Calculated properties

| crystal | system | theory | remark | result |
|---|---|---|---|---|
| IrO(MeCp) adsorbed on Ir(100) | - | rev-vdW-DF2 | an adsorbate's ring lies on the surface, and has nearly left its metal | net Bader charge on the adsorbate -0.20 e; work function change on adsorption (one adsorbate per 1.19 nm²) -0.60 eV; highest harmonic wavenumber of the adsorbate 3042 cm-1 |
| (CH3)3CNH2 adsorbed on Rh(111) precovered with 1.9 (MeCp) per nm² | 1.57 nm² cell | rev-vdW-DF2 | - | net Bader charge on the adsorbate 0.12 e; work function change on adsorption -0.36 eV; highest harmonic wavenumber of the adsorbate 3313 cm-1 |
| Si(OEt)4 adsorbed on hydroxylated monoclinic HfO2(001), with 7.6 bridging OH per nm² | molecularly adsorbed at 0.95 per nm² | r2SCAN+rVV10 | - | net Bader charge on the adsorbate 0.08 e; vacuum level shift on adsorption -0.51 eV |
| CH<sub>3</sub>CH<sub>2</sub>O adsorbed on the Mo(110) surface with 2.3 preadsorbed EtCp ligands per nm² | lateral cell area: 1.75 nm² | rev-vdW-DF2 | - | net Bader charge on the adsorbate -0.64 e; work function change on adsorption -0.06 eV; highest harmonic wavenumber of the adsorbate 3048 cm-1 |